{"formula": "TiSnS4", "sg": "Imma", "case": "(110) surface, 7.5 Å film", "xc": "DFT (PBEsol)", "mean distance to the nearest neighbour [Å]": 2.382, "distance between the film's outermost nuclei [Å]": 5.691, "shortest distance between two atoms [Å]": 2.313}
{"formula": "titanium silicide TiSi2", "case": "(010) surface slab, about 10 Å thick, with Al for the outermost Si", "xc": "DFT (PBE)", "mean distance to the nearest neighbour [Å]": 2.526, "height between the outermost atoms [Å]": 9.654, "distance from a replaced site to the nearest atom of the rest of the film [Å]": 2.570}
{"formula": "tantalum oxide Ta2O5", "sg": "Cmmm", "case": "(010) slab, 6.5 Å film", "xc": "DFT (PBEsol)", "mean distance to the nearest neighbour [Å]": 1.926, "distance between the film's outermost nuclei [Å]": 4.523, "shortest distance between two atoms [Å]": 1.879}
{"formula": "SnGe4C", "sg": "P3m1", "case": "(11-20) slab, 5.9 Å film", "xc": "DFT (PBE)", "mean distance to the nearest neighbour [Å]": 2.272, "distance between the film's outermost nuclei [Å]": 5.151, "shortest distance between two atoms [Å]": 1.501}
{"formula": "hafnium titanium germanide HfTiGe2", "sg": "Amm2", "case": "(010) slab, 7.5 Å film", "xc": "DFT (LDA)", "mean distance to the nearest neighbour [Å]": 2.642, "distance between the film's outermost nuclei [Å]": 5.908, "shortest distance between two atoms [Å]": 2.581}
{"formula": "θ-TaN", "sg": "P-6m2", "case": "(11-20) slab, 4.4 Å film", "xc": "DFT (PBEsol)", "mean distance to the nearest neighbour [Å]": 2.103, "distance between the film's outermost nuclei [Å]": 2.760, "shortest distance between two atoms [Å]": 2.059}
{"formula": "Nb2Cr2CN", "sg": "P4mm", "case": "(110) surface, 6.4 Å film", "xc": "DFT (PBEsol)", "remark": "doubtful", "mean distance to the nearest neighbour [Å]": 2.009, "distance between the film's outermost nuclei [Å]": 4.672, "shortest distance between two atoms [Å]": 1.929}
{"formula": "Ti-Mo compound TiMo2", "sg": "P21/m", "case": "(010) slab, 6.6 Å film", "xc": "DFT (PBEsol)", "mean distance to the nearest neighbour [Å]": 2.635, "distance between the film's outermost nuclei [Å]": 4.396, "shortest distance between two atoms [Å]": 2.609}
{"formula": "indium gallium aluminum phosphide In2GaAl2P5", "sg": "R3m", "case": "(11-20) slab, 6.0 Å film", "xc": "DFT (PBEsol)", "mean distance to the nearest neighbour [Å]": 2.377, "distance between the film's outermost nuclei [Å]": 4.642, "shortest distance between two atoms [Å]": 2.317}
{"formula": "strontium zinc aluminum silicide SrZnAlSi2", "sg": "P3m1", "case": "(11-20) slab, 8.3 Å film", "xc": "DFT (PBE)", "mean distance to the nearest neighbour [Å]": 2.608, "distance between the film's outermost nuclei [Å]": 6.493, "shortest distance between two atoms [Å]": 2.440}
{"formula": "hcp Cd", "sg": "P63/mmc", "case": "(0001) slab, 5.6 Å film", "xc": "DFT (PBEsol)", "mean distance to the nearest neighbour [Å]": 2.939, "distance between the film's outermost nuclei [Å]": 2.728, "shortest distance between two atoms [Å]": 2.939}
{"formula": "Ni-Cu compound Ni2Cu3", "sg": "C2/m", "case": "(100) slab, 7.2 Å film", "xc": "DFT (PBEsol)", "mean distance to the nearest neighbour [Å]": 2.416, "distance between the film's outermost nuclei [Å]": 6.249, "shortest distance between two atoms [Å]": 2.407}
{"formula": "fluorite-type CoSi2", "sg": "Fm-3m", "case": "(110) slab, 7.6 Å film", "xc": "DFT (PBE)", "mean distance to the nearest neighbour [Å]": 2.311, "distance between the film's outermost nuclei [Å]": 5.758, "shortest distance between two atoms [Å]": 2.308}
{"formula": "gallium aluminum selenide GaAlSe3", "sg": "Cm", "case": "(010) slab, 7.6 Å film", "xc": "DFT (PBEsol)", "mean distance to the nearest neighbour [Å]": 2.383, "distance between the film's outermost nuclei [Å]": 6.537, "shortest distance between two atoms [Å]": 2.335}
{"formula": "hawleyite (CdS)", "case": "(110) slab, 6.2 Å film", "xc": "DFT (r2SCAN)", "mean distance to the nearest neighbour [Å]": 2.490, "distance between the film's outermost nuclei [Å]": 4.417, "shortest distance between two atoms [Å]": 2.465}
{"formula": "hcp Ru", "case": "(10-10) slab, 11.7 Å film", "xc": "DFT (PBEsol)", "mean distance to the nearest neighbour [Å]": 2.608, "distance between the film's outermost nuclei [Å]": 9.876, "shortest distance between two atoms [Å]": 2.592}